## FePd4Co2Pt2 (space group C2/m)
DFT-r2SCAN results
density of states N(E) averaged over approximately E_F ± 0.4 eV: 0.731 states/eV per atom
spin polarization ratio near the Fermi energy: -55.07 %
largest local spin magnetic moment μ_spin: 3.362 μB

## Fe2Co3Ni3 (space group P-1), Ru substitutional on Fe, 1 of 8 replaced
optPBE-vdW results
density of states N(E) averaged over approximately E_F ± 0.4 eV: 1.271 states/eV per atom
spin polarization ratio near the Fermi energy: -38.53 %
M_tot per cell: 42.56 μB
largest local spin magnetic moment μ_spin: 2.245 μB